SevenNet-l3i5 (machine-learned potential) gives ZrTa3Si8 in Cm a shear modulus (Hill average) of 58.68 GPa and a Young's modulus (Hill average) of 157.9 GPa.
DFT (LDA) gives GaSBr in Pmmn a shear modulus (Hill average) of 22.62 GPa, a Young's modulus (Hill average) of 54.56 GPa and a Poisson's ratio (Hill average) of 0.206.
DFT-PBEsol gives In2GaSb3 in Imm2, #44 a shear modulus (Hill average) of 23.18 GPa, a Young's modulus (Hill average) of 59.41 GPa, a Poisson's ratio (Hill average) of 0.281, a Vickers hardness (empirical estimate) of 3.501 GPa, a longitudinal speed of sound in a polycrystal of 3.669 km/s and a transverse speed of sound in a polycrystal of 2.024 km/s.
DFT (LDA) gives AlBNAs in R3m, #160 a shear modulus (Hill average) of 108.8 GPa, a Young's modulus (Hill average) of 264.9 GPa, an elastic constant C11 of 350.9 GPa, an elastic constant C12 of 71.72 GPa and an elastic constant C13 of 49.38 GPa.
MACE-MPA-0 (machine-learned potential) predicts that SnMoS4 in Imma, #74 has a shear modulus (Hill average) of 21.87 GPa and a Young's modulus (Hill average) of 54.13 GPa.
DFT (LDA) predicts that Sn3SSeTe in P3m1 has a shear modulus (Hill average) of 33.83 GPa, a Young's modulus (Hill average) of 85.49 GPa, an elastic constant C11 of 105.2 GPa, an elastic constant C12 of 32.12 GPa, an elastic constant C13 of 46.58 GPa and an elastic constant C33 of 81.79 GPa.
Stillinger-Weber (force field) predicts that Cd5S2SeTe2 in R3m, #160 has a shear modulus (Hill average) of 26.93 GPa, a Young's modulus (Hill average) of 68.38 GPa, an elastic constant C11 of 84.13 GPa, an elastic constant C12 of 30.75 GPa, an elastic constant C13 of 30.01 GPa and an elastic constant C33 of 95.92 GPa.
MACE-MPA-0 (machine-learned potential) predicts that SiSn in P63mc, #186 has a shear modulus (Hill average) of 26.74 GPa, a Young's modulus (Hill average) of 70.71 GPa, an elastic constant C11 of 101.2 GPa, an elastic constant C12 of 52.46 GPa, an elastic constant C13 of 42.83 GPa and an elastic constant C33 of 117.7 GPa.
PET-OMat-S (machine-learned potential) predicts that HfNb5C5 in Cm, #8 has a shear modulus (Hill average) of 146.8 GPa and a Young's modulus (Hill average) of 360.6 GPa.
PET-OMAD-S (machine-learned potential) predicts that Ca3SrS in Pm-3m, #221 has a shear modulus (Hill average) of 12.29 GPa, a Young's modulus (Hill average) of 31.39 GPa, an elastic constant C11 of 37.13 GPa, an elastic constant C12 of 16.69 GPa and an elastic constant C44 of 13.90 GPa.
rigid-ion Morse (force field) predicts that BaSc2Si2O8 in P-3c1, #165 (remark: doubtful: it relaxed to a cell whose proportions differ from the given one's by over 8%) has a shear modulus (Hill average) of 23.74 GPa, a Young's modulus (Hill average) of 63.08 GPa, an elastic constant C11 of 109.0 GPa, an elastic constant C12 of 56.81 GPa, an elastic constant C13 of 38.71 GPa and an elastic constant C33 of 78.58 GPa.
PET-MAD-S 1.6 (machine-learned potential) predicts that TaTiGeSi3 in C2, #5 has a shear modulus (Hill average) of 117.3 GPa and a Young's modulus (Hill average) of 278.1 GPa.